Computed values

Formula & System & Method & Remark & Result \\
\hline
the gas-phase dissociation HfCl2(OMe) → HfCl2 + OCH3 & - & ωB97M-V//ωB97X-D3(BJ) & not checked against measurements & bond dissociation energy at 0 K 5.08 eV \\
the gas-phase protolysis SiH2Cl2 + HI → SiH2ClI + HCl & - & r²SCAN-D4//ωB97X-D3(BJ) & the same calculation in ωB97M-V missed its lab check on activation energies & activation enthalpy at 298 K (from separated reactants, singlet path) 137.3 kJ/mol \\
gas-phase dissociative ionization e⁻ + SnH2(NHMe2) → SnH2⁺ (as loosely held pieces) + HNMe2 + 2 e⁻ & - & B2GP-PLYP-D3(BJ)//ωB97X-D3(BJ) & not checked against measurements & thermochemical threshold energy at 0 K 8.71 eV \\
amorphous 10:1:1 indium-gallium-zinc oxide & 11 non-hydroxyl O atoms (those within 4 Å of the defect) at interstitial H (charge -1; as a hydroxyl; nearest metals Zn at 2.5 Å, In at 2.6 Å, In at 2.7 Å, In at 3.4 Å and In at 3.6 Å) & r2SCAN meta-GGA & not checked against measurements; a learned potential made the glass; it may ionize in a larger cell; metals trap two of the electrons, and in HSE06 such forms are almost never as stable as charge +1; includes a lasting rearrangement of the glass; without the cell's charged background, about 0.2 eV higher per unit of positive charge & mean initial-state O 1s binding-energy shift (relative to the same atoms without the defect) -0.04 eV \\
gas-phase reaction Al(CH3)3 + SiH(NH2)3 → AlH(CH3)2 + Si(CH3)(NH2)3 & second reactant: a molecular model of a hydride on nitride; surface modeled: silicon nitride & PW6B95-D3(BJ)//ωB97X-D3(BJ) & not checked against measurements; another of the model's groups binds in the highest saddle, which may lie too low & activation enthalpy at 298 K (from separated reactants, singlet path) 27.3 kJ/mol \\
α-quartz SiO2(0001) with a geminal silanol density of 9.7 nm⁻² & etch step (*O)2SiCl2 + Cl2(g) → (*O)SiCl3 + *OCl (Cl2 breaking the Si-O back bond), 1.44 nm² supercell & HSE06-D3(BJ)//r²SCAN+rVV10 with a CCSD(T) cluster correction & not checked against measurements & adsorption energy before reaction (negative if bound) -0.24 eV; reaction energy (from the separated reactants to the product) 2.47 eV \\
SnO2 (P42/mnm) with Nb on 3.12% of the Sn sites (8.6×10²⁰ cm⁻³) & periodic array of neutral dopants, at the undoped r2SCAN lattice, no spin-orbit coupling & TASK on r²SCAN geometries & not checked against measurements; dopant states pin the Fermi level, so the carrier count is an estimate & Fermi level above the conduction band edge (undoped host with as many electrons in rigid bands) 0.488 eV; density of states at the Fermi level (undoped host with as many electrons in rigid bands) 7.9e+20 per eV per cm³ \\
clean monoclinic ZrO2(-111) surface & Cl atom (bonded to 2 Zr of the surface) of the adsorbed product of the step MoO2Cl2 → MoO2Cl* + Cl*, surface coverage 0.75 nm⁻² & r²SCAN+rVV10 & the product may have lower forms & shortest bond length Cl-Zr (to the surface) 2.59 Å; longest bond length Cl-Zr (to the surface) 2.98 Å; height above the adsorbate-free surface's top heavy atom 0.9 Å \\
the first transition state in the aqueous cleavage of the Si-O bond of Si(OSi(OH)3)2F-OSi(OH)3 (a cluster model of SiO2) by HF with H3O⁺ & 3 further explicit waters, etchant at 1 mol/L, its parts already together, associative path; at this point: Si-F forms and H transfer & ωB97M-V/SMD//B3LYP-D4 & - & Si-O Wiberg bond order (bond to the leaving group) 0.72; intrinsic atomic orbital charge on the central Si 2.00 e; intrinsic atomic orbital charge on the leaving O -1.01 e; Si-F Wiberg bond order (forming bond) 0.21 \\
Ru(0001) (clean surface) & reaction Ru(tmm)(CO)3 → C7H5O3Ru* + H* (by C-H scission; Ru(tmm)(CO)3 = tricarbonyl(trimethylenemethane)ruthenium) at a full inhibitor layer of ethanethiol (bound by EtSH → C2H5S* + ½ H2; 6.3 per nm²), 1.57 nm² periodic slab, gas held at 10 Pa & transition-state theory on rev-vdW-DF2//r²SCAN+rVV10 & not checked against measurements; a higher saddle may lie on the way; the inhibitors move aside, over an unknown barrier; with estimated vibrations & Arrhenius activation energy of the reaction from the adsorbed state (250 °C) 2.96 eV; log10 of the rate constant of the reaction from the adsorbed state in s⁻¹ (250 °C) -16.1; log10 of the reverse rate constant in s⁻¹ (250 °C) 6.2; log10 of the reaction probability per collision (250 °C) -32.0 \\
gas-phase dissociation MoOCl(NEt2)⁺ → MoO(NEt2) + Cl⁺ & - & ωB97M-V//ωB97X-D3(BJ) & not checked against measurements & dissociation energy at 0 K 10.12 eV \\
elementary step TiBr* → Ti* + Br* on the (100) surface of TiN with mixed N/Ti termination & - & r²SCAN+rVV10//rev-vdW-DF2 & this method puts whole depositions too far uphill & reaction energy (each species adsorbed separately) 1.23 eV \\
bare W(110) & reaction Mo(C6H6)2 → C12H11Mo* + H* (by C-H scission), 1.13 nm² cell & rev-vdW-DF2//r²SCAN+rVV10 & r2SCAN+rVV10 missed its lab check on barriers; crowded by its periodic images; the adsorbed molecule has a nearly broken bond & activation barrier (from the adsorbed state) 1.35 eV \\
bare C54-TiSi2(001) & reaction RuCp2 → C10H9Ru* + H* (by C-H scission, with further changes of bonds; RuCp2 = bis(cyclopentadienyl)ruthenium), 1.57 nm² cell & r²SCAN+rVV10 & this method missed its lab check on barriers; a higher saddle may lie on the way; other bonds change too; the slab has a lower form & transition-state energy (relative to the separated reactants) -1.92 eV \\
gaseous In(NMe2) & name: (dimethylamido)indium & binary-encounter-Bethe (BEB) theory on Hartree-Fock orbitals with an ωB97M-V threshold & not checked against measurements & total electron-impact ionization cross section at 8 eV 0.198 Å²; total electron-impact ionization cross section at 10 eV 1.11 Å²; total electron-impact ionization cross section at 12 eV 2.02 Å²; total electron-impact ionization cross section at 15 eV 3.40 Å²; total electron-impact ionization cross section at 20 eV 5.95 Å²; total electron-impact ionization cross section at 30 eV 9.42 Å² \\
β-silicon nitride & Si-site B adjacent to Si-site P, charge 0, C1 symmetry, local vibrational mode: the 2nd highest of 6, mostly of atoms other than the defect's P and B, in a phonon gap & HSE06 at r²SCAN's lattice & its lab check passed, but had no case like this & harmonic wavenumber 824 cm-1 \\